According to r²SCAN, the (100) surface of ScTc2SiC (Cmcm) has a surface energy σ of 2.2 J/m^2.
According to r²SCAN, the (112̄3) surface of Cu₃Zn₂S₅ (#160) has a surface energy σ of 0.6 J/m^2.
At the r²SCAN+rVV10 level, the (110) surface of CsAgSe (#63) shows a surface energy σ of 0.2 J/m^2.
According to r²SCAN+rVV10, the (102) surface of rhenium tetrafluoride (#139) has a surface energy σ of 0.5 J/m^2.
At the r²SCAN+rVV10 level, the (120) surface of MgBe₄Se₅ (#82) shows a surface energy σ of 0.6 J/m^2.
At the r²SCAN level, the (130) surface of Be₂GaO₂(BO₃) (#74) (remark: may be polar) shows a surface energy σ of 1.2 J/m^2.
At the r²SCAN level, the (010) surface of Pd4BH3 (Pbam) shows a surface energy σ of 0.8 J/m^2.
According to PBEsol, the (111) surface of LiPd₂As (#225) (remark: perhaps lowered by a distortion) has a surface energy σ of 0.9 J/m^2.
At the PBEsol level, the (010) surface of LiPd₃H₄ (#55) shows a surface energy σ of 1.0 J/m^2.
According to r²SCAN, the (20-21) surface of Mo2Ga2C (P63/mmc) has a surface energy σ of 1.7 J/m^2.
According to r²SCAN, the (311) surface of galena (lead(II) sulfide) (#225) has a surface energy σ of 0.3 J/m^2.
At the r²SCAN level, the (021) surface of K₅Te (#59) shows a surface energy σ of 0.1 J/m^2.